Calculated properties

Within r²SCAN, Cu impurity at the Σ5 (310)[001] symmetric tilt grain boundary in face-centered cubic Ir (substituting for Ir 2.9 Å from the boundary plane, one solute atom per 0.94 nm²) (remark: this method missed its lab check) is found to have a segregation energy from a substitutional site in bulk Ir (negative if bound) of -0.09 eV.